Computed values

With HSE06+D3(BJ), we obtain for monoclinic AuNbS3 [P2_1/m] (remark: doubtful: it includes the strain energy of another functional's geometry) an energy of formation of -0.71 eV/atom.
With HSE06, we obtain for triclinic GeSc2Se4 [P1] (P1 order with 50% unlike pairs) an energy of formation of -1.41 eV/atom.